Sc6Zn6SnGe2 (#12) | SevenNet-l3i5 (machine-learned potential) | softest optical mode frequency at q = 0 (negative if unstable): 39.63 cm^-1
fct CoPt, +3.38% shear strain between [100] and [001] | HSE | calculated electronic band gap: 0.00 eV [observed: unstrained CoPt (phase not stated): band gap = 0 eV (metallic, no gap)]
WRu6Al5 (#65) | HSEsol | average volume per atom: 13.2 Å^3/atom
HfTi2N3 (P21/m) | HSE | calculated electronic band gap: 0.00 eV